Calculated properties

When In2Sn [I4/mmm, tetragonal] is calculated with r²SCAN, the ρ × λ (worst axis) is 8.99 ×10⁻¹⁶ Ω m².

We ran r²SCAN on VMoRhIr [Pmmm] and found that its ρ × λ (worst axis) is 6.53 ×10⁻¹⁶ Ω m².

When Ca6P3F [Cmc21] is calculated with r2SCAN+rVV10, the ρ × λ (worst axis) is 93.3 ×10⁻¹⁶ Ω m² and the charge-current spin polarization Pj is 68 %.

When Sr2ScPt7P3 [I-4m2, tetragonal] is calculated with r²SCAN, the ρ × λ (worst axis) is 113 ×10⁻¹⁶ Ω m².

When SrIr4In8 [I4/mmm] is calculated with r²SCAN, the ρ × λ (worst axis) is 22.6 ×10⁻¹⁶ Ω m².

When Sc2Rh2Ga [Immm, orthorhombic] is calculated with r²SCAN, the ρ × λ (worst axis) is 24.7 ×10⁻¹⁶ Ω m².

When Ag2Ni2RhO6 [C2/m, monoclinic] is calculated with r2SCAN+U, the ρ × λ (worst axis) is 58.3 ×10⁻¹⁶ Ω m² and the charge-current spin polarization Pj is 100 %.

We ran r²SCAN on YFe2Al2C [P4/mmm, tetragonal] and found that its ρ × λ (worst axis) is 22.7 ×10⁻¹⁶ Ω m².

We ran r²SCAN on Ti2VB2 [Immm, orthorhombic] and found that its ρ × λ (worst axis) is 22.9 ×10⁻¹⁶ Ω m².

When Ba3SrCa4 [I4/mmm, tetragonal] is calculated with r²SCAN, the ρ × λ (worst axis) is 43.5 ×10⁻¹⁶ Ω m² and the charge-current spin polarization Pj is 4 %.

We ran r²SCAN on Sc10Ga3Te3 [P-62m] and found that its ρ × λ (worst axis) is 43.6 ×10⁻¹⁶ Ω m².

When TiV2Mn3 [P4/mmm, tetragonal] is calculated with r²SCAN, the ρ × λ (worst axis) is 15.3 ×10⁻¹⁶ Ω m² and the charge-current spin polarization Pj is -1 %.

When TbPtGe [Pnma, orthorhombic] is calculated with r²SCAN, the ρ × λ (worst axis) is 25.3 ×10⁻¹⁶ Ω m².

We ran r²SCAN on Ti2AgAl [P4/mmm, tetragonal] and found that its ρ × λ (worst axis) is 16.4 ×10⁻¹⁶ Ω m² and its charge-current spin polarization Pj is -10 %.

We ran r²SCAN on CaCuSb2 [P4/nmm, tetragonal] and found that its ρ × λ (worst axis) is 44.8 ×10⁻¹⁶ Ω m².

We ran r2SCAN+rVV10 on Ca5Y3Se8 [R-3m] and found that its ρ × λ (worst axis) is 26.5 ×10⁻¹⁶ Ω m².

We ran r²SCAN on Ni5AlSi [P4/mmm] and found that its ρ × λ (worst axis) is 13.8 ×10⁻¹⁶ Ω m² and its charge-current spin polarization Pj is 5 %.

We ran r²SCAN on Mn3CoIr12 [P4/mmm, tetragonal] and found that its ρ × λ (worst axis) is 12.7 ×10⁻¹⁶ Ω m² and its charge-current spin polarization Pj is -9 %.

When Pd2AuSn4 [C2/m, monoclinic] is calculated with r²SCAN, the ρ × λ (worst axis) is 21.3 ×10⁻¹⁶ Ω m².

When Ca2Ir3PdSn4 [P-4m2, tetragonal] is calculated with r²SCAN, the ρ × λ (worst axis) is 34.7 ×10⁻¹⁶ Ω m².

We ran r²SCAN on Y2Ir3AuGa4 [P-4m2, tetragonal] and found that its ρ × λ (worst axis) is 27.8 ×10⁻¹⁶ Ω m².

We ran r²SCAN on Ir2GaAl3 [Pmc21] and found that its ρ × λ (worst axis) is 32.6 ×10⁻¹⁶ Ω m².

When Nb2PtTe6 [C2/m, monoclinic] is calculated with r2SCAN+rVV10, the ρ × λ (worst axis) is 336 ×10⁻¹⁶ Ω m².

When Zr5Mn4Ga [Pmmm, orthorhombic] is calculated with r²SCAN, the ρ × λ (worst axis) is 47.0 ×10⁻¹⁶ Ω m².

When Au2HfTe3 [P21/m] is calculated with r2SCAN+rVV10, the ρ × λ (worst axis) is 351 ×10⁻¹⁶ Ω m².

We ran r²SCAN on La2PtZn2 [C2/m, monoclinic] and found that its ρ × λ (worst axis) is 26.0 ×10⁻¹⁶ Ω m².

We ran r²SCAN on LaPt3Cu2 [P6/mmm] and found that its ρ × λ (worst axis) is 17.4 ×10⁻¹⁶ Ω m².

When Sr2YPd4Ga3 [P-4m2] is calculated with r²SCAN, the ρ × λ (worst axis) is 37.7 ×10⁻¹⁶ Ω m².

We ran r²SCAN on Mg2Zr2Zn15 [R-3m, rhombohedral] and found that its ρ × λ (worst axis) is 26.4 ×10⁻¹⁶ Ω m².

When Mn2Fe4GeSi [R-3m, rhombohedral] is calculated with r²SCAN, the ρ × λ (worst axis) is 25.4 ×10⁻¹⁶ Ω m².

We ran r²SCAN on Ba3Zn2Si4 [C2/m, monoclinic] and found that its ρ × λ (worst axis) is 173 ×10⁻¹⁶ Ω m².

We ran r²SCAN on MoMn2GeN [P4/mmm, tetragonal] and found that its ρ × λ (worst axis) is 12.1 ×10⁻¹⁶ Ω m².